Calculated properties

Task: estimate the DFT (PBEsol) result for the (11-20) facet of ordered In0.8Ga0.2As0.6Sb0.4 (R3m, #160) (t_film = 4.4 Å).
Answer: surface formation energy 0.38 J m⁻²

Task: estimate the DFT (PBEsol) result for Mg2 N1 S5 Zn4 (Cm, #8) (closely spaced dopants).
Answer: E(pair) − E(isolated defects) 0.031 eV